Simulation summary

crystal & symmetry & method & remark & result \\
\hline
monoclinic strontium bismuth oxide (Sr$_{4}$BiO$_{7}$) & P2$_{1}$ & HSE06 & without scattering by spins & κ$_{L}$ along a at room temperature (HSE06, BTE) 1.80 W/m·K; bb component of the lattice thermal conductivity tensor at room temperature (BTE with HSE06 force constants) 1.50 W/m·K; phonon thermal conductivity along c at room temperature from Boltzmann transport calculations with the HSE06 hybrid functional 1.74 W/m·K; κ$_{L}$,avg (300 K, isotopically pure, BTE, HSE06) 1.67 W/m·K; lattice thermal conductivity along the most conductive direction at room temperature from the Boltzmann transport equation with HSE06 1.82 W/m·K \\
KUO3 & Pm-3m & HSE06 & without scattering by spins & κ$_{L}$ along a at room temperature (HSE06, BTE) 6.60 W/m·K; bb component of the lattice thermal conductivity tensor at room temperature (BTE with HSE06 force constants) 6.60 W/m·K; phonon thermal conductivity along c at room temperature from Boltzmann transport calculations with the HSE06 hybrid functional 6.60 W/m·K; κ$_{L}$,avg (300 K, isotopically pure, BTE, HSE06) 6.62 W/m·K; lattice thermal conductivity along the most conductive direction at room temperature from the Boltzmann transport equation with HSE06 6.60 W/m·K \\
weberite-type calcium pyroantimonate & - & HSE06 & - & κ$_{L}$ along a at room temperature (HSE06, BTE) 2.75 W/m·K; bb component of the lattice thermal conductivity tensor at room temperature (BTE with HSE06 force constants) 3.28 W/m·K; phonon thermal conductivity along c at room temperature from Boltzmann transport calculations with the HSE06 hybrid functional 2.41 W/m·K; thermal-conductivity-weighted median phonon mean free path at room temperature from HSE06 BTE calculations 12.7 nm; κ$_{L}$,avg (300 K, isotopically pure, BTE, HSE06) 2.82 W/m·K; four-phonon scattering fraction for heat-carrying phonons at room temperature (BTE, HSE06) 24.2 % \\
rhombohedral calcium hafnium oxide (Ca$_{2}$Hf$_{7}$O$_{16}$) & R-3 & HSE06 & - & κ$_{L}$ along a at room temperature (HSE06, BTE) 4.50 W/m·K; bb component of the lattice thermal conductivity tensor at room temperature (BTE with HSE06 force constants) 4.50 W/m·K; phonon thermal conductivity along c at room temperature from Boltzmann transport calculations with the HSE06 hybrid functional 4.27 W/m·K; thermal-conductivity-weighted median phonon mean free path at room temperature from HSE06 BTE calculations 37.2 nm; κ$_{L}$,avg (300 K, isotopically pure, BTE, HSE06) 4.43 W/m·K; four-phonon scattering fraction for heat-carrying phonons at room temperature (BTE, HSE06) 4.6 % \\
baddeleyite-type tantalum oxynitride & - & HSE06 & - & κ$_{L}$ along a at room temperature (HSE06, BTE) 24.95 W/m·K; bb component of the lattice thermal conductivity tensor at room temperature (BTE with HSE06 force constants) 26.05 W/m·K; phonon thermal conductivity along c at room temperature from Boltzmann transport calculations with the HSE06 hybrid functional 25.15 W/m·K; thermal-conductivity-weighted median phonon mean free path at room temperature from HSE06 BTE calculations 73.8 nm; κ$_{L}$,avg (300 K, isotopically pure, BTE, HSE06) 25.53 W/m·K; four-phonon scattering fraction for heat-carrying phonons at room temperature (BTE, HSE06) 2.4 % \\
trigonal MgAs$_{2}$O$_{6}$ & P-31m & HSE06 & - & κ$_{L}$ along a at room temperature (HSE06, BTE) 24.49 W/m·K; bb component of the lattice thermal conductivity tensor at room temperature (BTE with HSE06 force constants) 24.49 W/m·K; phonon thermal conductivity along c at room temperature from Boltzmann transport calculations with the HSE06 hybrid functional 8.73 W/m·K; thermal-conductivity-weighted median phonon mean free path at room temperature from HSE06 BTE calculations 44.9 nm; κ$_{L}$,avg (300 K, isotopically pure, BTE, HSE06) 19.37 W/m·K; four-phonon scattering fraction for heat-carrying phonons at room temperature (BTE, HSE06) 4.5 % \\
orthorhombic scandium molybdenum oxide (ScMoO$_{4}$) & Pbcn & HSE06 & without scattering by spins, k-mesh untested & κ$_{L}$ along a at room temperature (HSE06, BTE) 6.50 W/m·K; bb component of the lattice thermal conductivity tensor at room temperature (BTE with HSE06 force constants) 7.15 W/m·K; phonon thermal conductivity along c at room temperature from Boltzmann transport calculations with the HSE06 hybrid functional 6.93 W/m·K; κ$_{L}$,avg (300 K, isotopically pure, BTE, HSE06) 6.94 W/m·K; lattice thermal conductivity along the most conductive direction at room temperature from the Boltzmann transport equation with HSE06 7.15 W/m·K \\
monoclinic gadolinium molybdenum oxide (Gd$_{2}$MoO$_{6}$) & C2/c & HSE06 & without scattering by spins & κ$_{L}$ along a at room temperature (HSE06, BTE) 2.07 W/m·K; bb component of the lattice thermal conductivity tensor at room temperature (BTE with HSE06 force constants) 1.99 W/m·K; phonon thermal conductivity along c at room temperature from Boltzmann transport calculations with the HSE06 hybrid functional 2.64 W/m·K; κ$_{L}$,avg (300 K, isotopically pure, BTE, HSE06) 2.25 W/m·K; lattice thermal conductivity along the most conductive direction at room temperature from the Boltzmann transport equation with HSE06 2.67 W/m·K \\
monoclinic Cu$_{2}$Ga$_{2}$Se$_{3}$S & C2 & HSE06 & - & κ$_{L}$ along a at room temperature (HSE06, BTE) 6.51 W/m·K; bb component of the lattice thermal conductivity tensor at room temperature (BTE with HSE06 force constants) 5.96 W/m·K; phonon thermal conductivity along c at room temperature from Boltzmann transport calculations with the HSE06 hybrid functional 5.80 W/m·K; thermal-conductivity-weighted median phonon mean free path at room temperature from HSE06 BTE calculations 147.0 nm; κ$_{L}$,avg (300 K, isotopically pure, BTE, HSE06) 6.16 W/m·K; four-phonon scattering fraction for heat-carrying phonons at room temperature (BTE, HSE06) 11.6 % \\
tetragonal dysprosium protactinium oxide (DyPaO$_{4}$) & P4/mmm & HSE06 & - & κ$_{L}$ along a at room temperature (HSE06, BTE) 11.04 W/m·K; bb component of the lattice thermal conductivity tensor at room temperature (BTE with HSE06 force constants) 11.04 W/m·K; phonon thermal conductivity along c at room temperature from Boltzmann transport calculations with the HSE06 hybrid functional 8.84 W/m·K; thermal-conductivity-weighted median phonon mean free path at room temperature from HSE06 BTE calculations 11.0 nm; κ$_{L}$,avg (300 K, isotopically pure, BTE, HSE06) 10.32 W/m·K; four-phonon scattering fraction for heat-carrying phonons at room temperature (BTE, HSE06) 4.1 % \\
delafossite copper gallium oxide & - & HSE06 & - & κ$_{L}$ along a at room temperature (HSE06, BTE) 24.32 W/m·K; bb component of the lattice thermal conductivity tensor at room temperature (BTE with HSE06 force constants) 24.32 W/m·K; phonon thermal conductivity along c at room temperature from Boltzmann transport calculations with the HSE06 hybrid functional 44.77 W/m·K; thermal-conductivity-weighted median phonon mean free path at room temperature from HSE06 BTE calculations 145.7 nm; κ$_{L}$,avg (300 K, isotopically pure, BTE, HSE06) 31.69 W/m·K; four-phonon scattering fraction for heat-carrying phonons at room temperature (BTE, HSE06) 8.6 % \\
tetragonal barium lanthanum zinc oxide (BaLa$_{2}$ZnO$_{5}$) & I4/mcm & HSE06 & - & κ$_{L}$ along a at room temperature (HSE06, BTE) 2.00 W/m·K; bb component of the lattice thermal conductivity tensor at room temperature (BTE with HSE06 force constants) 2.00 W/m·K; phonon thermal conductivity along c at room temperature from Boltzmann transport calculations with the HSE06 hybrid functional 2.23 W/m·K; thermal-conductivity-weighted median phonon mean free path at room temperature from HSE06 BTE calculations 10.7 nm; κ$_{L}$,avg (300 K, isotopically pure, BTE, HSE06) 2.08 W/m·K; four-phonon scattering fraction for heat-carrying phonons at room temperature (BTE, HSE06) 13.8 % \\
orthorhombic potassium copper zirconium sulfide (KCuZrS$_{3}$) & Cmcm & HSE06 & - & κ$_{L}$ along a at room temperature (HSE06, BTE) 3.50 W/m·K; bb component of the lattice thermal conductivity tensor at room temperature (BTE with HSE06 force constants) 0.70 W/m·K; phonon thermal conductivity along c at room temperature from Boltzmann transport calculations with the HSE06 hybrid functional 2.39 W/m·K; thermal-conductivity-weighted median phonon mean free path at room temperature from HSE06 BTE calculations 9.6 nm; κ$_{L}$,avg (300 K, isotopically pure, BTE, HSE06) 2.21 W/m·K; four-phonon scattering fraction for heat-carrying phonons at room temperature (BTE, HSE06) 19.0 % \\
α-zinc orthovanadate & - & HSE06 & - & κ$_{L}$ along a at room temperature (HSE06, BTE) 2.07 W/m·K; bb component of the lattice thermal conductivity tensor at room temperature (BTE with HSE06 force constants) 2.32 W/m·K; phonon thermal conductivity along c at room temperature from Boltzmann transport calculations with the HSE06 hybrid functional 2.82 W/m·K; thermal-conductivity-weighted median phonon mean free path at room temperature from HSE06 BTE calculations 19.6 nm; κ$_{L}$,avg (300 K, isotopically pure, BTE, HSE06) 2.41 W/m·K; four-phonon scattering fraction for heat-carrying phonons at room temperature (BTE, HSE06) 11.9 % \\
Ti2VO4 & Fdd2 & HSE06 & without scattering by spins & κ$_{L}$ along a at room temperature (HSE06, BTE) 9.31 W/m·K; bb component of the lattice thermal conductivity tensor at room temperature (BTE with HSE06 force constants) 7.83 W/m·K; phonon thermal conductivity along c at room temperature from Boltzmann transport calculations with the HSE06 hybrid functional 12.59 W/m·K; κ$_{L}$,avg (300 K, isotopically pure, BTE, HSE06) 9.96 W/m·K; lattice thermal conductivity along the most conductive direction at room temperature from the Boltzmann transport equation with HSE06 12.59 W/m·K \\
MnGa2Se4 & I-42m & HSE06 & without scattering by spins & κ$_{L}$ along a at room temperature (HSE06, BTE) 10.40 W/m·K; bb component of the lattice thermal conductivity tensor at room temperature (BTE with HSE06 force constants) 10.40 W/m·K; phonon thermal conductivity along c at room temperature from Boltzmann transport calculations with the HSE06 hybrid functional 5.91 W/m·K; κ$_{L}$,avg (300 K, isotopically pure, BTE, HSE06) 9.10 W/m·K; lattice thermal conductivity along the most conductive direction at room temperature from the Boltzmann transport equation with HSE06 10.40 W/m·K \\
orthorhombic Cu$_{3}$TaSe$_{2}$S$_{2}$ & Cmm2 & HSE06 & - & κ$_{L}$ along a at room temperature (HSE06, BTE) 4.99 W/m·K; bb component of the lattice thermal conductivity tensor at room temperature (BTE with HSE06 force constants) 4.48 W/m·K; phonon thermal conductivity along c at room temperature from Boltzmann transport calculations with the HSE06 hybrid functional 4.49 W/m·K; thermal-conductivity-weighted median phonon mean free path at room temperature from HSE06 BTE calculations 82.8 nm; κ$_{L}$,avg (300 K, isotopically pure, BTE, HSE06) 4.72 W/m·K; four-phonon scattering fraction for heat-carrying phonons at room temperature (BTE, HSE06) 13.7 % \\
tetragonal aluminum molybdenum oxide (Al$_{2}$MoO$_{6}$) & P4$_{2}$/mnm & HSE06 & - & κ$_{L}$ along a at room temperature (HSE06, BTE) 10.40 W/m·K; bb component of the lattice thermal conductivity tensor at room temperature (BTE with HSE06 force constants) 10.40 W/m·K; phonon thermal conductivity along c at room temperature from Boltzmann transport calculations with the HSE06 hybrid functional 8.50 W/m·K; thermal-conductivity-weighted median phonon mean free path at room temperature from HSE06 BTE calculations 26.3 nm; κ$_{L}$,avg (300 K, isotopically pure, BTE, HSE06) 9.92 W/m·K; four-phonon scattering fraction for heat-carrying phonons at room temperature (BTE, HSE06) 7.1 % \\